DFT results

r²SCAN + SOC run on half-Heusler ThPtSn finished: valence split off energy = 0.56 eV, valence spin splitting = 590 meV, conduction spin splitting = 0.00 meV